Y2Si4CN6 (P21/c), (010) slab, terminated by Si over 2 N by r²SCAN -> filled surface states above valence top 0.55 eV, empty surface states below conduction bottom 0.52 eV, tensile surface stress averaged over directions 0.6 N/m
BaGa2B2O7 (Cmcm), (100) surface, ending in half a plane of BaO over B by r²SCAN -> filled surface states above valence top 0.81 eV, tensile surface stress averaged over directions 0.5 N/m
C3H6KO7P (P212121), (100) slab, terminated by KHO (out of KHO2) over HO, HO (out of HC2O), a half layer of O, P, 2 C (out of HC2O), O, H, O (out of KHO2) and H2C by r2SCAN+rVV10 -> filled surface states above valence top 0.18 eV, tensile surface stress averaged over directions -0.1 N/m
Rb4CuSi2O7 (P-1), (10-1) slab, terminated by Rb over Rb and 2 O by r²SCAN -> filled surface states above valence top 0.12 eV, tensile surface stress averaged over directions 0.4 N/m
indium(I) tetrafluoroborate (Pnma), (100) slab, terminated by F (out of BF) over B (out of BF) and 2 F by r²SCAN -> filled surface states above valence top 0.35 eV, tensile surface stress averaged over directions -0.2 N/m
Ca2PtO4 (Pbam), (100) slab, terminated by O over O and Ca by r²SCAN -> filled surface states above valence top 0.49 eV, empty surface states below conduction bottom 0.17 eV, tensile surface stress averaged over directions -0.7 N/m
Rb8ZrMo6O24 (C2/m), (010) slab, terminated by 2 O over Rb2O2 by r²SCAN -> filled surface states above valence top 0.30 eV, tensile surface stress averaged over directions -0.2 N/m
Co2Mn3O8 (Pmn21), (110) slab, terminated by O over Mn (out of MnO), O (out of MnO2), MnO (out of MnO2), O (out of MnO), O and MnO by r2SCAN+U -> filled surface states above valence top 0.15 eV, empty surface states below conduction bottom 0.41 eV, tensile surface stress averaged over directions 0.4 N/m
ZnIn2Se4 (I-4), (100) surface, ending in Se over Se and ZnIn2 by r2SCAN+rVV10 -> filled surface states above valence top 0.54 eV, tensile surface stress averaged over directions 0.1 N/m
ST12 germanium, (001) slab, terminated by a half layer of Ge over Ge, Ge, Ge and Ge by r²SCAN -> filled surface states above valence top 0.14 eV, tensile surface stress averaged over directions 0.2 N/m
BaTiSi3O9 (P-6c2), (0001) slab, terminated by a half layer of BaTi over 3 O by r²SCAN -> filled surface states above valence top 0.64 eV, empty surface states below conduction bottom 2.46 eV, tensile surface stress averaged over directions -2.6 N/m
clinoenstatite (magnesium metasilicate) (P21/c), (010) slab, terminated by a half layer of O over MgO by r²SCAN -> filled surface states above valence top 0.55 eV, empty surface states below conduction bottom 0.29 eV, tensile surface stress averaged over directions 0.9 N/m
Zn2GeSiN4 (P21), (10-1) surface, ending in N (out of ZnN) over Zn (out of ZnN) and Zn by r²SCAN -> filled surface states above valence top 0.69 eV, empty surface states below conduction bottom 2.12 eV, tensile surface stress averaged over directions -0.2 N/m
SrGa2Sb2O7 (R32), (01-12) slab, terminated by a half layer of O over Sb by r²SCAN -> filled surface states above valence top 0.48 eV, tensile surface stress averaged over directions 0.9 N/m
BaV3O8 (P-1), (102) slab, terminated by a half layer of O over O by r2SCAN+U -> filled surface states above valence top 0.18 eV, tensile surface stress averaged over directions 0.1 N/m
Ca2Ru2O7 (Ima2), (010) slab, terminated by a half layer of O over a half layer of Ca2Ru2, a half layer of O and O by r²SCAN -> filled surface states above valence top 0.29 eV, tensile surface stress averaged over directions -0.5 N/m